Calculated properties

Task: estimate the r2SCAN result for the orthorhombic Au1 Ir1 S3 Sn1(010) surface [#63] (top layer Au, then Sn).
Answer: vacuum work function 4.82 eV